Simulation summary

Calculations on Sr2CaMgSn2 (P-4m2) (temperature: 300, doping: 20) with a constant relaxation time in r2SCAN with spin-orbit coupling yield a constant-relaxation-time thermoelectric power for 10²⁰ electrons/cm³ at room temperature of -137 uV/K and a Seebeck coefficient at room temperature and a hole concentration of 10²⁰ cm⁻³ in the constant relaxation time approximation of 100 uV/K.

Calculations on HoAgPF (P4/nmm) (temperature: 300, doping: 20) with a constant relaxation time in r2SCAN with spin-orbit coupling yield a constant-relaxation-time thermoelectric power for 10²⁰ electrons/cm³ at room temperature of -41 uV/K and a Seebeck coefficient at room temperature and a hole concentration of 10²⁰ cm⁻³ in the constant relaxation time approximation of 127 uV/K.

With a constant relaxation time in r2SCAN, we obtain for KNa<sub>2</sub>Cu<sub>3</sub>Sb<sub>2</sub> (R-3m) (temperature: 300, doping: 20) a constant-relaxation-time thermoelectric power for 10²⁰ electrons/cm³ at room temperature of -122 uV/K and a Seebeck coefficient at room temperature and a hole concentration of 10²⁰ cm⁻³ in the constant relaxation time approximation of 117 uV/K.